DFT results

NbNBr (P3̄m1); DFT (LDA); D(E) averaged from about 0.4 eV below to about 0.4 eV above E_F 0.564 states/eV per atom
HfMn₂ (P6₃/mmc); DFT (LDA); D(E) averaged from about 0.4 eV below to about 0.4 eV above E_F 1.272 states/eV per atom
Pt5Al3 (Pbam), -1.2% biaxial strain in the (001) plane; DFT-PBEsol; D(E) averaged from about 0.4 eV below to about 0.4 eV above E_F 0.281 states/eV per atom; energy relative to the unstrained structure 3.698 meV atom⁻¹; half-trace of the in-plane stress tensor (compression negative) -3.443 GPa
Si7Ge3Sn4 (R3m), +3% biaxial strain in the (10-10) plane; DFT-PBEsol; D(E) averaged from about 0.4 eV below to about 0.4 eV above E_F 0.161 states/eV per atom; energy relative to the unstrained structure 16.85 meV atom⁻¹; half-trace of the in-plane stress tensor (compression negative) 3.551 GPa
CsK₂ (P6₃/mmc); DFT (LDA); D(E) averaged from about 0.4 eV below to about 0.4 eV above E_F 0.846 states/eV per atom
Si₈C₇Ge (P3m1), at 1 GPa; GFN1-xTB (tight binding); D(E) averaged from about 0.4 eV below to about 0.4 eV above E_F 0.145 states/eV per atom
WMoN2 (P-6m2); DFT (LDA); D(E) averaged from about 0.4 eV below to about 0.4 eV above E_F 0.459 states/eV per atom
Nb3MoS7Se (P3m1); PBE+D3(BJ) (remark: doubtful); D(E) averaged from about 0.4 eV below to about 0.4 eV above E_F 0.521 states/eV per atom